Calculated properties

When gaseous BCl2(acac) (name: (acetylacetonato)dichloroborane) is calculated with ωB97X-D3(BJ), the zero-point energy is 3.320 eV. When anatase TiO2 with 1 Ba for Ti and 2 F for O in 8 formula units (lowest arrangement found, stress-free, space group P-42m) is calculated with PBEsol (remark: not checked against measurements), the lowest zone-center optical phonon frequency of the 24-atom cell without LO-TO splitting is 56 1/cm and the highest Γ-point optical phonon frequency (24-atom cell, without LO-TO splitting) is 814 1/cm. When N replacing O in the TiN(001) / a-HfO₂ / TiN(001) stack (N = 8.6×10¹³ cm⁻², 2.4 Å from the electrode's outermost plane at interface 1, site with 2 Hf and 1 Ti bonds) is calculated with r²SCAN (remark: one site in one model; includes another atom's leaving its site), the number of electrons the electrode gains from the defect, from Bader analysis is -0.40, the minimum bond length at the N atom (N–Hf bond) is 2.01 Å and the Bader effective charge of the N atom (negative = electrons gained) is -1.73 e. We ran r2SCAN+rVV10 on rescaled rev-vdW-DF2 geometries on Al in place of one Si atom 0.4 Å below the Sc-terminated ScSi(010) surface (axes c < a < b) (remark: the same calculation in rev-vdW-DF2 missed its lab check on pure metals; run without spin, though it may be magnetic; reference state: run without spin, though it may be magnetic) and found that its segregation energy E_seg with respect to the same type of site at a depth of 5.4 Å (negative if this site is favoured) is -0.29 eV. When the gas-phase electron-impact dissociative ionization BaI₂ + e⁻ → I⁺ + BaI + 2e⁻ is calculated with CCSD(T)//ωB97X-D3(BJ) (remark: not checked against measurements), the reaction threshold energy from thermochemistry at 0 K is 13.98 eV. When a Hf atom (bonded to 10 C and 2 Cl, and to Ru of the surface) of intact adsorbed HfCp2Cl2 on uncovered (0001) face of ruthenium (0.99 nm⁻² coverage) is calculated with RPBE ΔSCF on r2SCAN+rVV10 geometries (remark: not checked against measurements; at best metastable, as a reacted form is lower; less sure for a transition metal in a compound), the core-level Hf 4f7/2 binding-energy shift (relative to Hf bonded to 2 Cl and 10 C in gaseous HfCp2Cl2, after adding the adsorbate-free surface's work function) is -0.99 eV. We ran RPBE//rev-vdW-DF2 on cyclo[CH₂CH₂CHCHCH] adsorbed on MoSi₂(112), tetragonal polymorph, Si-terminated (remark: the same calculation in rev-vdW-DF2 missed its lab check; the surface itself rearranges) and found that its E_f (vs. CH₄(g), H₂(g)) is 5.43 eV. When a C atom (bonded to 3 H and C) of intact adsorbed EtOH on dehydrated a-SiO₂ surface carrying free OH groups (1.4 per nm²) alongside strained, exposed Si atoms (0.69 nm⁻² coverage) is calculated with HSE06 ΔSCF on r2SCAN+rVV10 geometries (remark: its lab check passed, but had no case like this; one small patch, and a learned potential made the glass; the surface is metastable, as it has a lower form), the binding energy Eb of the carbon 1s level with respect to the vacuum level of the surface without adsorbates (calibrated to one measured line) is 291.45 eV. When Sn(NMe2)4 adsorbed on β-Si3N4(0001) with 6.0 F and 6.0 NH per nm² (coverage 0.67 per nm², intact) is calculated with r2SCAN+rVV10, the shortest non-bonded adsorbate H to surface F distance is 2.29 Å, the maximum change in Sn–N bond length upon adsorption is 0.022 Å and the maximum change in C–N bond length upon adsorption is 0.012 Å. When H interstitial at the (111) intrinsic stacking fault in cubic Si (Fd3̄m, No. 227) (charge state +1) is calculated with HSE06 on r2SCAN geometries (VASP) (remark: not checked against measurements), the E_seg at the most favorable fault site, negative for attraction to the fault is -0.033 eV. When gaseous RuCl4 (10 Pa in 100 Pa of N2) is calculated with r2SCAN-D4//PBE0-D3(BJ) (remark: not checked against measurements; a ground state's spin is unsure), the log10 of the equilibrium share of formula units existing as monomer at 100 °C is -1.4, the log10 of the equilibrium share of formula units existing as monomer at 200 °C is -0.1, the log10 of the equilibrium share of formula units existing as monomer at 300 °C is 0.0 and the log10 of the equilibrium share of formula units existing as monomer at 400 °C is 0.0. We ran scalar-relativistic r2SCAN on the Cl–Sr pair (neutral atoms, isolated) (lowest-energy electronic state found) and found that its E(next) − E(lowest) for the electron configurations found at R = 0.3 Å is 0.94 eV, its E(next) − E(lowest) for the electron configurations found at R = 0.35 Å is 0.85 eV, its E(next) − E(lowest) for the electron configurations found at R = 0.4 Å is 0.83 eV, its E(next) − E(lowest) for the electron configurations found at R = 0.45 Å is 0.62 eV, its E(next) − E(lowest) for the electron configurations found at R = 0.7 Å is 0.57 eV and its E(next) − E(lowest) for the electron configurations found at R = 0.9 Å is 0.64 eV. When an O atom (bonded to 2 Ga and 1 Zn; 3.63 Å from the defect) at interstitial H (charge -1; as a hydroxyl; nearest metals Zn at 2.6 Å, In at 2.7 Å, Ga at 2.7 Å, Zn at 2.8 Å and Ga at 2.9 Å) in InGaZnO₄ (amorphous, low density, 4.75 g/cm³) is calculated with LAK on r2SCAN geometries (remark: such values missed their lab check; a learned potential made the glass; metals trap two of the electrons, and in HSE06 such forms are almost never as stable as charge +1; includes a lasting rearrangement of the glass; the sign means little, as η is near 1), the C_Q(¹⁷O) is 3.94 MHz. When a freestanding nanowire (growth direction [110], diameter 0.63 nm) of cubic Cu (Fm3̄m, No. 225) (7 atoms in one repeat length) is calculated with r²SCAN, the fraction of bulk bonds broken in the ideal cut (bond cutoff 3.03 Å) is 36 % and the fraction of undercoordinated atoms in the ideal bulk-cut structure is 86 %. We ran rev-vdW-DF2//r2SCAN+rVV10 on the reaction Ga(py)2* + 3 F* → Ga vacancy + GaF3(py)2(g) (py = pyridine) at a top Ga atom (originally bonded to 3 F and 2 O) on fluorinated (010)-oriented beta-phase Ga₂O₃, fluorine areal density 11.6×10¹⁴ cm⁻² (simulation cell with a 1.37 nm² cross-section parallel to the surface) (remark: not checked against measurements; a state may be metastable; crowded by its periodic images; the surface is metastable, as it has a lower form) and found that its energy to desorb the etch product is 3.62 eV. We ran PBEsol ΔSCF on HSE06 geometries on an added Ag atom (bonded to 3 O at 2.18 to 2.35 Å and 1 Zn at 2.59 Å; 0.5 Å into the amorphous In3GaZn2O8 from the interface) at interstitial Ag (charge +1; 0.5 Å into the amorphous In3GaZn2O8 from the interface) in a stack of amorphous HfO2 on amorphous In3GaZn2O8 (remark: atoms' shifts narrowly missed their lab check; one small model of the interface; includes a wider rearrangement of the stack; atoms move off their sites) and found that its Ag 3d binding energy relative to gas-phase AgCl (solid referenced to the valence band maximum of amorphous In₃GaZn₂O₈, gas to the vacuum level) is -9.28 eV. When Al-terminated CsCl-type NiAl(100) roughened by 0.25 monolayer of its own atoms on random lattice sites (mean of 2 samples, 131 Å² surface cell) is calculated with PBEsol + Boltzmann transport (remark: the same calculation in r2SCAN missed its lab check on pure metals), the drift-momentum loss fraction 1 − p on electron scattering (specular = 0) is 0.740 and the Δρ·d per surface, thick-film limit is 8.49 μΩ cm nm. We ran r²SCAN on the zinc blende phase of GaN with 2.08% of the cations and 2.08% of the N atoms removed to form compensating vacancies (variable-cell relaxation to zero stress, Ga₄₇N₄₇ supercell) and found that its unit-cell edge length a is 4.508 Å. When the band of the in-plane vibration of H bonded to three W (mixed with the up-and-down vibration of H bonded to three W; the higher in wavenumber of 2 such; one mode per cell) at the reacting site before the step Cl* + H* → HCl (earlier: HCl dissociates at a bond to H) on uncovered (110) face of tungsten (cell covering 1.1 square nanometres) is calculated with r2SCAN+rVV10, the relative weight of the specified vibration in the band is 61 %. We ran rev-vdW-DF2 on Mo in place of one Si atom in the top plane of the Si-terminated IrSi(011) surface (axes b < a < c) (remark: this method missed its lab check on pure metals) and found that its E_sub (Mo replacing Si, solid Mo and Si as references) is 2.66 eV. When the reaction O-H* + HfCp(NMe2)3 → O-Hf(C5H5)(NMe2)2* + HNMe2 (HfCp(NMe2)3 = (cyclopentadienyl)tris(dimethylamido)hafnium) at a full inhibitor layer of iodoethane (bound by EtI → C2H5* + I*; 1.7 per nm²), less one molecule per cell, on amorphous HfO₂ film surface with an areal OH density of 6.7/nm² (cell footprint 1.19 nm²) is calculated with ωB97M-V//r2SCAN+rVV10 (remark: not checked against measurements; one patch of a glass that a learned potential made), the energy of the transition state with respect to the separated reactants is -0.88 eV, the activation energy Ea referenced to the adsorbed state is 0.65 eV, the inhibitor-induced shift in transition-state energy (inhibited minus uninhibited surface, each at its best site) is 0.93 eV, the reaction energy from the separated reactants to the adsorbed products is -1.60 eV and the energy of the separated products relative to the separated reactants is -1.11 eV. We ran HSE06+rVV10 on r2SCAN+rVV10 geometries on single Ru atom on suspended monolayer h-BN with a six-atom nanopore (one ring missing), 6 rim atoms each saturated by one H (remark: not checked against measurements; a lower site may be missing; the atom pulls one of the sheet's from its place; a trap on the path costs more to leave; leaving the opening costs more) and found that its Eb for penetration through the sheet, from the landing site is 0.43 eV. We ran r2SCAN+rVV10//rev-vdW-DF2 on Co/Si-terminated CoSi₂(110) with adsorbed cyclo-CH(SiH₃)CHCHCHCH (remark: the same calculation in rev-vdW-DF2 missed its lab check on binding energies) and found that its harmonic-oscillator adsorption free energy at 10 Pa, 200 °C is -0.27 eV, its harmonic-oscillator adsorption free energy at 10 Pa, 300 °C is 0.03 eV and its harmonic-oscillator adsorption free energy at 10 Pa, 400 °C is 0.32 eV. When the reaction SiCH3* → CH3* + Si* on Si-terminated C49-TiSi2(021) (axes a < c < b) is calculated with harmonic transition-state theory on optB88-vdW//rev-vdW-DF2 (remark: the same calculation in rev-vdW-DF2 missed its lab check on barriers), the log10 of the forward rate constant in s⁻¹ at 200 °C is -3.3, the log10 of the forward rate constant in s⁻¹ at 300 °C is -0.5, the log10 of the forward rate constant in s⁻¹ at 400 °C is 1.5 and the base-10 logarithm of the per-site reverse rate constant in s⁻¹ at 300 °C and unit coverages is -0.6.